Calculated properties

| formula | system | theory | remark | e²qQ/h (⁹¹Zr) [MHz] |
|---|---|---|---|---|
| m-zirconia | H at an interstitial site complexed with an O vacancy, charge -2, spin 1/2, on the O site with 4 Zr at a mean 2.21 Å, about C1 symmetry, nucleus: Zr with 1 H at 1.98 Å and 6 O at 2.12 to 2.31 Å, 3.28 Å from the atom with the most spin | r2SCAN on HSE06 geometries | not checked against measurements | -14.9 |